{"compound": "ZrSnO4", "space_group": "No. 109", "method": "DD-r2SCANH", "calculated band gap [eV]": 4.82}
{"compound": "LaLuPS", "space_group": "R3m", "method": "PBEsol", "resistivity at 300 K [μΩ cm]": 14.8}
{"compound": "K2TaSCl5", "space_group": "No. 107", "method": "DD-RSH-CAM", "calculated band gap [eV]": 4.83}
{"compound": "NiAs-type TiAs", "system": "P = 4 GPa", "method": "r2SCAN", "volume [Å³ per atom]": 17.1}
{"compound": "TlPF6", "space_group": "No. 148", "system": "cell parameters taken from TlAsF6", "method": "r2SCAN", "mean distance to the nearest neighbour [Å]": 1.799, "mean distance from the P site to its 6 nearest neighbours [Å]": 1.620}
{"compound": "Au4Al3", "space_group": "No. 139", "method": "vdW-DF-cx", "density of states within about 0.2 eV of the Fermi level [states/eV per atom]": 0.169}
{"compound": "SrPd2Ga", "space_group": "No. 166", "method": "PBEsol", "elastic constant C13 [GPa]": 33.17, "elastic constant C33 [GPa]": 78.11, "elastic constant C44 [GPa]": 17.15, "Drude plasma energy (mean over directions) [eV]": 5.889, "Drude plasma energy (in the basal plane) [eV]": 6.843, "Drude plasma energy (along c) [eV]": 3.222}
{"compound": "Sn3AsO4F3", "space_group": "R3", "method": "r2SCAN", "volume [Å³ per atom]": 18.4}
{"compound": "Mg2ScSn", "space_group": "No. 123", "method": "HISS", "elastic Debye temperature [K]": 407.4}
{"compound": "orthorhombic B19 TiNi", "observed": "TiNi (B2, Pm-3m): formation enthalpy = -67.7 kJ/mol (298.15 K, calorimetry)", "method": "r2SCAN", "energy of formation [eV per atom]": -0.38}
{"compound": "Ca2MgN2", "space_group": "No. 9", "method": "PBEsol", "highest zone-centre vibration of the computed cell [cm⁻¹]": 489.9, "energy of mixing from Ca3N2 and Mg3N2 in the R-3c structure [meV/atom]": 46.66}
{"compound": "AgHg2AlTe4", "space_group": "I-42m", "system": "at 1.5 GPa", "method": "HSEsol", "volume [Å³ per atom]": 30.9}